Calculated properties

Q: What does DFT (r2SCAN) give for Cr2MnGaC (space group No. 123)?
A: The shear modulus is 77 GPa and the Young's modulus is 190 GPa.